## Pt<sub>2</sub>Al<sub>3</sub> (P-3m1), unsupported (10-10) film with a thickness of 1.9 nm, made, 16 atomic planes thick, aluminum outermost on each side
r2SCAN results
relaxed interlayer distance between layers 1 and 2 from the top: 1.196 Å
relaxed interlayer distance between layers 2 and 3 from the top: 1.207 Å
relaxed interlayer distance between layers 3 and 4 from the top: 1.162 Å